BrI₂La (space group No. 63); TASK; hole effective mass (harmonic mean over directions) 0.798 m_0